Computed values

crystal, symmetry, system, theory, calculated bandgap [eV]
orthorhombic Ba2Pt3, "Cmce, orthorhombic", -, DFT-PBEsol, 0.00
rhombohedral Sc2CSe (11-20), "R3m, rhombohedral", 5.6 Å thick, HLE17, 1.19
tetragonal FeCo4Ga5, "P4/mmm, tetragonal", -, PBEsol+DMFT, 0.00
orthorhombic ordered Hg0.5Zn0.5Te (100), "Pmn21, orthorhombic", 6.6 Å thick, mBEEF, 1.38
trigonal Hf2SnS6, "P-31m, trigonal", "2D sheet, 1 monolayer", HSE06+D3, 1.68
tetragonal MgCdZn2O4 (100), "I-4m2, tetragonal", 11.1 Å thick, DFT-PBEsol, 0.50
trigonal Sn2PbP2Se6, "P-3, trigonal", -, DFT-HSE06, 0.71
monoclinic TlNbOF4 (100), "C2, monoclinic", 13.9 Å thick, HISS, 5.17
L12 TiPd3, -, -, PBEsol+DMFT, 0.00
tetragonal MoNiCu2 (110), "P4mm, tetragonal", 9.1 Å thick, HSE12s, 0.00
Au2Cu3Al2, -, "(001) film, about 13 Å thick (on the ordered crystal's own axes), with Ga for the outermost Al", HISS, 0.00
trigonal ordered InP0.75As0.25 (11-20), "P3m1, trigonal", 6.3 Å thick, DFT-HSE06, 1.84